DFT results

| Crystal | Symmetry | Case | Functional | Remark | Result |
|---|---|---|---|---|---|
| stannite copper zinc germanium selenide | #121 | substitutional Fe on the Zn site (Fe_Zn), 1 out of 4 | PET-OMat-S+D3(BJ) (machine-learned potential) | - | energy of substitution 1.0 eV |
| Au2Sn3 | R-3c | - | PET-OMat-S (machine-learned potential) | - | formation energy -0.1 eV atom⁻¹ |
| AgAsS | #62 | (0 0 1) surface, thickness t = 5.9 Å | HLE17 | - | calculated energy gap 0.0 eV |
| Nb2RhCo2 | P4/mbm | - | HSE | doubtful: it includes the strain energy of another functional's geometry | formation energy -0.1 eV atom⁻¹ |
| La2AgF8 | C2/m | (010) surface, 16.9 Å film | r2SCAN+SOC | - | D(E) averaged from about 0.2 eV below to about 0.2 eV above E_F 0.439 states/eV per atom |
| V15Rh | #221 | neutral vanadium vacancy defect (Va_V) (site 1 of 4), in the rhodium-rich limit, using a cell of 32 atoms | optB88-vdW | doubtful: it includes the strain energy of another functional's geometry | formation enthalpy 2.5 eV |
| ScFeSi | #129 | - | PET-OMat-S (machine-learned potential) | - | V/N 16 A^3/atom |
| Sn5Si7 | #25 | neutral Si vacancy defect (Vac_Si) (site 4 of 7), 24-atom supercell | rSCAN | - | total spin moment m_s of the cell 0.094 μB; maximum site-projected spin moment 0.021 μB |